{"formula": "FeMn3La4Si4", "sg": "Pmm2, No. 25", "case": "+1.5% (001) biaxial strain", "xc": "GGA-PBEsol", "DOS within ~0.4 eV of E_F [states/eV per atom]": 0.928, "spin polarisation of the electronic states near the Fermi level [%]": -37.66, "largest local spin magnetic moment μ_spin [Bohr magnetons]": 1.809, "E_strained − E_unstrained [meV per atom]": 2.512, "mean in-plane stress (negative in compression) [GPa]": 1.233}